When Zr5Al3C (space group P63/mcm) is calculated with r²SCAN, the imaginary part of the interband dielectric function at 3 eV is 11 and the imaginary part of the interband dielectric function at 5 eV is 7.6.
When NbNiZn2 (space group P4/mmm) is calculated with r²SCAN, the average QTAIM atomic volume of Nb is 16.0 Å3, the average QTAIM atomic volume of Ni is 12.6 Å3 and the average QTAIM atomic volume of Zn is 13.2 Å3.
When Ti13O22 (space group P-1) is calculated with r²SCAN+U, the spacing between the uppermost valence band and the next one of like spin is 0.01 eV.
We ran r²SCAN on Sr3Pt7Al2 (space group R-3m) and found that its reflectivity (450 nm) is 57 %, its reflectivity (550 nm) is 60 %, its reflectivity (633 nm) is 57 % and its reflectivity (650 nm) is 58 %.